First-principles data

crystal	symmetry	system	theory	remark	result
2H-molybdenum ditelluride	P6₃/mmc	Al atom occupying a Mo lattice site	HSE06	-	distance from the Al atom to its nearest neighbour, Te (charge +1) 2.65 Å; displacement of the Al atom from the lattice site (charge +1) 0.95 Å; distance from the Al atom to its nearest neighbour, Te (charge 0) 2.67 Å; displacement of the Al atom from the lattice site (charge 0) 0.36 Å; distance from the Al atom to its nearest neighbour, Te (charge -1) 2.73 Å; displacement of the Al atom from the lattice site (charge -1) 0.07 Å
Bi3SbTe6	R-3m	interstitial Al, an ordered alloy	HSE06	this charge state isn't settled	distance from the Al atom to its nearest neighbour, Te (charge +3) 2.57 Å; distance from the Al atom to its nearest neighbour, Te (charge +1) 2.65 Å
alpha-germanium telluride	-	Al interstitial defect	DD-RSH-CAM	this charge state isn't settled	distance from the Al atom to its nearest neighbour, Te (charge +3) 2.67 Å; distance from the Al atom to its nearest neighbour, Ge (charge +1) 2.47 Å